crystal, case, functional, remark, result
α-cristobalite SiO2(101) with 4.9 single silanols per nm², "reaction O-Hf(C5H5)(NMe2)2* + H → O-Hf(C5H5)(NMe2)* + HNMe2 (ligand's removal by a hydrogen atom; following O-H* + HfCp(NMe2)3 → O-Hf(C5H5)(NMe2)2* + HNMe2; the grafted Hf is bonded to one O of the surface), 1.63 nm² cell", transition-state theory on RPBE//r2SCAN+rVV10, not checked against measurements; the surface has already gained unpaired spins, "log10 of the rate constant of crossing the barrier in s⁻¹ (from the adsorbed state, 100 °C) 10.9; log10 of the rate constant of crossing the barrier in s⁻¹ (from the adsorbed state, 200 °C) 11.4"
"Al0.75Sc0.25N (wurtzite), La content 4.17% of cation sites", "stress-free, one quasi-random Al34Sc12La2N48 cell", r²SCAN, the same calculation in r2SCAN+rVV10 missed its lab check, electromechanical coupling kt² 11.9 %
amorphous 1:1:4 indium-gallium-zinc oxide, "O atom (neighbours Zn at 1.99 Å (which has 3 O), Zn at 2.00 Å (4 O), Zn at 2.03 Å (4 O), In at 2.10 Å (5 O); 3.02 Å from the defect) at interstitial H (charge -1; as H on metal; nearest metals Zn at 1.7 Å, Zn at 1.7 Å, In at 2.8 Å, Ga at 3.0 Å and Zn at 3.4 Å)", LAK on r2SCAN geometries, such values missed their lab check; a learned potential made the glass; usually not the lowest form at this charge, quadrupole coupling C_Q of ¹⁷O 2.61 MHz; field-gradient asymmetry η 0.47
reaction SiN(C(CH3)(NCH(CH3)2))(CH(CH3)2)* → iPr-amd* + Si* on Si-terminated CoSi2(111), "iPr-amd: N,N'-diisopropylacetamidinate", optB88-vdW//rev-vdW-DF2, the same calculation in rev-vdW-DF2 missed its lab check; a much lower path may exist, activation barrier from the adsorbed reactant 1.48 eV